DFT results

the Ir17 Mg36 Ru1 (001) surface (P4/mmm) was studied in r²SCAN, where its surface energy equals 0.61 J/m².